Simulation summary

GaN, B incorporated on the Ga sublattice neighboring Cd incorporated on the Ga sublattice, charge 0, spin 1/2, about C1 symmetry, nucleus: Ga with 4 N at 1.93 to 2.03 Å, 2.03 Å from the atom with the most spin by HSE06 (remark: the isotropic part lacks core polarization) -> isotropic hyperfine parameter a(⁶⁹Ga) -88.8 MHz, b(⁶⁹Ga) (axial hf term, A∥ = a + 2b) 0.97 MHz